Simulation summary

Task: estimate the r²SCAN+rVV10 result for an antifluorite Na2Te(110)/rhombohedral KPrS2(10-14) junction.
Answer: W_sep 0.377 J m⁻², d_min (film–substrate) 2.76 Å and dipole-induced potential shift at the interface 0.197 eV